Computed values

optB88-vdW gives monoclinic Zn2Cd4Se3Te3 (Cm, monoclinic) (remark: doubtful: it includes the strain energy of another functional's geometry) an E_f of -0.49 eV per atom.
DFT-HSE06 gives Ba2BiSbO6 (R-3) an E_f of -2.10 eV per atom.
DFT-PBEsol gives Cd5STe4 (R-3m) an E_f of -0.28 eV per atom.
DFT (LDA) gives Li2YScTe4 (P2/m) an E_f of -1.26 eV per atom.
DFT-r2SCAN gives TiInCl6 (R-3) an E_f of -1.56 eV per atom.
rev-vdW-DF2 predicts that trigonal HgPbS (P3m1, trigonal) has an E_f of -0.31 eV per atom.
DFT (LDA) predicts that monoclinic LiBiS (P2_1/m, monoclinic) has an E_f of -0.76 eV per atom.
PET-OMat-S (machine-learned potential) gives Fe2Pd5Ni2Si (P4/mmm) an E_f of -0.09 eV per atom.
DFT-PBEsol gives ZnBAsO5 (P3121) an E_f of -1.61 eV per atom.
r2SCAN+rVV10 predicts that trigonal Ga3B3N4P2 (P3m1, trigonal) has an E_f of -0.35 eV per atom.
DFT (LDA) gives Ta3Mo4 (R3m) (remark: doubtful: it includes the strain energy of another functional's geometry) an E_f of -0.13 eV per atom.
MACE-MPA-0 (machine-learned potential) gives orthorhombic BeAg2GeSe4 (Aem2, orthorhombic) an E_f of -0.29 eV per atom.